At the r2SCAN level, CdAuHf<sub>4</sub>C<sub>2</sub> (P-6m2, #187) shows a formation enthalpy of -0.76 eV/atom.
At the PBEsol level, MgRh6Ni (C2/m) shows a DOS spin polarization near E<sub>F</sub> of -4.57 % and a maximum local spin moment of 0.345 μ_B.
At the vdW-DF level, Ti2Si2O7 (C2/m) shows a density of states within about 0.4 eV of the Fermi energy of 0.415 states/eV per atom, a DOS spin polarization near E<sub>F</sub> of 80.27 % and a maximum local spin moment of 0.891 μ_B.
According to HSE06, PtCuOCl<sub>2</sub> (C2/c, #15) (using the PdPtOCl<sub>2</sub> cell parameters) (remark: doubtful: a missing or small moment may come from starting with too little spin, or none) has a calculated bandgap energy of 0.00 eV.